DFT results

aqueous [Cr(OH)3(H2O)3] complex, octahedrally coordinated, quartet spin state by ωB97M-V/SMD//B3LYP-D4 with no outer waters -> chromium–hydroxo Wiberg bond order (WBO) 0.58, Cr–OH2 Wiberg bond index 0.22